Computed values

## tetragonal Mg5Au3 (I4/mcm, #140)
EAM (force field) results
min. optical phonon freq. at Γ (imag. as negative): -30.05 cm-1

## orthorhombic IrCoNiAl3 (Amm2, #38)
PBEsol results
min. optical phonon freq. at Γ (imag. as negative): 110.7 cm-1

## monoclinic MgIn2 (C2/c, #15)
PBEsol results
min. optical phonon freq. at Γ (imag. as negative): 30.86 cm-1

## orthorhombic Mg5Sb (Cmmm, #65)
PBEsol results
min. optical phonon freq. at Γ (imag. as negative): 81.86 cm-1

## Mo3Co3Al2 (R32)
PBEsol results
min. optical phonon freq. at Γ (imag. as negative): 76.94 cm-1

## rhombohedral Ni2CuAl4 (R3m, #160)
PBEsol results
min. optical phonon freq. at Γ (imag. as negative): 62.95 cm-1

## hexagonal La3CoAl3Sn2 (P-62m, #189)
MACE-MPA-0 (machine-learned potential) results
min. optical phonon freq. at Γ (imag. as negative): 68.62 cm-1

## monoclinic Ru3CoNi2 (Cm, #8)
MACE-MPA-0 (machine-learned potential) results
min. optical phonon freq. at Γ (imag. as negative): 105.8 cm-1

## In4PAs3 (Pmn21)
PET-MAD-S 1.6 (machine-learned potential) results
min. optical phonon freq. at Γ (imag. as negative): 30.93 cm-1

## hexagonal BaPdO3 (P6_3mc, #186)
PBEsol results
min. optical phonon freq. at Γ (imag. as negative): 82.32 cm-1

## tetragonal Pt2Cu3 (P4_2/m, #84)
PET-OMAD-S (machine-learned potential) results
min. optical phonon freq. at Γ (imag. as negative): 84.59 cm-1

## hexagonal MoRuGe (P-6m2, #187)
MACE-MPA-0 (machine-learned potential) results
min. optical phonon freq. at Γ (imag. as negative): 58.66 cm-1